conversion of surface-bound Al(CH3)3F and WOF3 into surface-bound Al(CH3)2F and WO(CH3)F3 on W(110) by RPBE//rev-vdW-DF2 (remark: this method puts whole depositions too far uphill; a pose with a barely broken bond is lower; a bond is so stretched that an adsorbate may be little more than its pieces) => energy change of the surface reaction, each species adsorbed on its own 0.08 eV